Within r2SCAN+rVV10, a film of rhombohedral molybdenum disulfide (0001) on tungsten diselenide (0001) is found to have a work of separation of 0.354 J/m², a shortest distance across of 3.63 Å and an interface dipole of 0.265 eV.
Within r2SCAN+rVV10, I41/amd ScVO4(100) on P42/mnm TiO2(110) is found to have a work of separation of 1.01 J/m², a shortest distance across of 2.08 Å and an interface dipole of -0.0193 eV.
a film of titanium digermanide (010) on palladium diarsenide (111) was studied in r2SCAN+rVV10, where its work of separation equals 2.24 J/m², its shortest distance across equals 2.38 Å and its contact potential equals -0.302 eV.
P4/mbm YB4(100) on I-42d CaGeN2(110) was studied in r2SCAN+rVV10 (remark: this method failed a lab check: work of separation), where its work of separation equals 2.49 J/m².
Ag(111) on AlF3(01−12) (rhombohedral trifluoride structure) was studied in r2SCAN+rVV10 (remark: this method failed a lab check: a work of adhesion's change between two substrates), where its work of separation equals 0.340 J/m², its work of adhesion (at most twice the metal's surface energy) equals 0.342 J/m² and its contact angle equals 136 degrees.
a film of silver(100) on scandium monosulfide (100) was studied in r2SCAN+rVV10, where its work of separation equals 1.15 J/m², its shortest distance across equals 2.65 Å and its contact potential equals 1.67 eV.
Within r2SCAN+rVV10, a film of zirconium silicate (100) on Ag$_2$GeS$_3$(010) is found to have a work of separation of 0.472 J/m², a shortest distance across of 1.90 Å and an interface dipole of -0.418 eV.
P6/mmm YSi2(10-10) on Pnma Sb2Se3(100) was studied in r2SCAN+rVV10 (remark: this method failed a lab check: work of separation), where its work of separation equals 0.444 J/m².